Calculated properties

bare wurtzite ZnO(10-10), F atom (bonded to Mo; F-Mo 1.83 Å; one of 2 alike) of intact adsorbed MoF6, coverage 0.75 per nm² by r2SCAN+rVV10 (remark: at best metastable, as a reacted form is lower; a bond of the surface opens) -> z coordinate relative to the highest non-hydrogen atom of the slab without adsorbate 2.3 Å